Simulation summary

LuTl (Pm-3m, no. 221) by r2SCAN meta-GGA → mass per unit volume 12.33 g cm⁻³, cohesive energy of the solid 3.51 eV per atom, N(E_F) 0.72 per eV per atom
FrFeF4 (Pmma, no. 51) by r²SCAN+U → mass per unit volume 5.70 g cm⁻³, energy above the convex hull of competing phases -26 meV atom⁻¹
Sr2MnReO6 (C2/m, no. 12) by r2SCAN meta-GGA → atomic volume 12.6 Å^3/atom
RbNaFe2O4 (Pc, no. 7) by r2SCAN meta-GGA → enthalpy of formation -1.75 eV per atom